Computed values

TiO₂ in the rutile structure with Al on 2 of the Ti sites and 1 O site left vacant in 16 formula units, lowest arrangement found, (100) film at -2% biaxial strain, space group Cm
functional: PBEsol
remark: not checked against measurements; the rutile cell can't hold a distortion that may lower it
strain energy relative to the stress-free cell: 23.0 meV per formula unit
mean in-plane stress (positive if tensile): -6.0 GPa

TiO₂ (rutile phase, 8-f.u. supercell, 1 Ti replaced with Si), (101) film clamped to the lattice of RuO2, space group P-1
functional: r2SCAN+rVV10
remark: not checked against measurements
strain energy relative to the stress-free cell: 3.6 meV per formula unit
mean in-plane stress (positive if tensile): -1.1 GPa
strain imposed on the film's plane through the basal lattice constant (positive if tensile): -1.61 %
strain imposed on the film's plane through lattice constant c (positive if tensile): 6.33 %

SrZrO₃ (perovskite), (111) film at -2% biaxial strain, space group P21/c
functional: LDA
remark: not checked against measurements
strain energy relative to the stress-free cell: 45.8 meV per formula unit
mean in-plane stress (positive if tensile): -6.0 GPa

r-TiO₂ (rutile phase), (001) film at 0% biaxial strain, space group P42/mnm
functional: r2SCAN+rVV10
remark: not checked against measurements
strain energy relative to the stress-free cell: 0.0 meV per formula unit
mean in-plane stress (positive if tensile): 0.0 GPa